Calculated properties

crystal & symmetry & functional & result \\
\hline
Al$_{3}$Y$_{2}$ & Cmce & r²SCAN & ΔH$_{f}$ -0.5 eV per atom \\
Mo$_{3}$Nb$_{5}$ & P4/mmm & r²SCAN & ΔH$_{f}$ -0.1 eV per atom \\
CrO$_{6}$Sc$_{3}$ & R$\bar{3}$ & r2SCAN+U & conduction-band effective mass 3.80 m₀ \\
BaBr$_{6}$Cs$_{2}$In$_{2}$ & C2/m & r2SCAN+rVV10 & E$_{hull}$ 109 meV/atom; cohesive energy 3.25 eV per atom; mass density 3.86 g cm⁻³ \\
Ni$_{5}$Y$_{12}$Zn & Immm & r²SCAN & net magnetic moment μ 0.0 Bohr magnetons per atom \\
AgAuIn$_{2}$Se$_{4}$ & I$\bar{4}$2m & r2SCAN+rVV10 & Ag 4d partial density of states at the Fermi level per eV per Ag atom 0.006; Au 5d partial density of states at the Fermi level per eV per Au atom 0.010; In 5s partial density of states at the Fermi level per eV per In atom 0.00; In 5p partial density of states at the Fermi level per eV per In atom 0.00; Se 4p partial density of states at the Fermi level per eV per Se atom 0.009 \\
Eu$_{6}$O$_{12}$Se & R$\bar{3}$ & r²SCAN & J$_{s}$ 1.58 T \\
CoMo$_{2}$P$_{4}$Ti & P$\bar{3}$m1 & r²SCAN & DOS(E$_{F}$) 0.56 per eV per atom \\
C16H12N8PdPtS4 & C2/m & r2SCAN+rVV10 & E$_{hull}$ 377 meV/atom; cohesive energy 4.90 eV per atom; mass density 2.17 g cm⁻³; heat of formation with spin-orbit effects included 0.166 eV per atom \\
Fe3Ni2Pd & Cmmm & r²SCAN & average Bader volume per Fe atom 10.9 Å^3; average Bader volume per Ni atom 11.8 Å^3; average Bader volume per Pd atom 15.9 Å^3 \\
In$_{2}$Se$_{6}$U$_{3}$ & C2/m & r2SCAN+rVV10 & total DOS at the Fermi energy calculated with SOC 0.51 per eV per atom \\
AgO$_{8}$S$_{2}$Sn & R$\bar{3}$ & HSE06 & max abs(m) in Sn atomic spheres 0.24 μB \\
NiSe$_{4}$V & P2/m & r2SCAN+rVV10 & net magnetic moment μ 0.2 Bohr magnetons per atom \\
OSeV & P3m1 & r2SCAN+rVV10 & bulk modulus B 54 GPa \\
In$_{8}$IrLa$_{2}$ & P4/mmm & r²SCAN & imaginary part of the interband dielectric function at 0.5 eV 56; imaginary part of the interband dielectric function at 0.75 eV 40; imaginary part of the interband dielectric function at 1 eV 38; imaginary part of the interband dielectric function at 1.25 eV 37; imaginary part of the interband dielectric function at 1.5 eV 29; imaginary part of the interband dielectric function at 2 eV 25 \\
AsCoIn & Pmn2$_{1}$ & r²SCAN & imaginary part of the interband dielectric function at 3 eV 20; imaginary part of the interband dielectric function at 5 eV 8.0 \\